ZrHfSbAs [P6_3mc]; r2SCAN meta-GGA; reflectivity for light of wavelength 450 nm 46 %; reflectivity for light of wavelength 550 nm 46 %; reflectivity for light of wavelength 633 nm 46 %; reflectivity for light of wavelength 650 nm 47 %